1. amorphous Sc0.7Zr0.3O1.65 on In2AsP: r2SCAN with hybrid band edges (remark: a learned potential made the glass; this method failed its lab check) CBO (Sc₀.₇Zr₀.₃O₁.₆₅ − In₂AsP) 2.983 eV, VBO (In₂AsP − Sc₀.₇Zr₀.₃O₁.₆₅) 2.099 eV
2. AlGaAs₂(001) with a CuGa₂ overlayer: r2SCAN with HSE06 band edges (remark: this method failed its lab check) electron injection barrier 1.00 eV, hole injection barrier 0.74 eV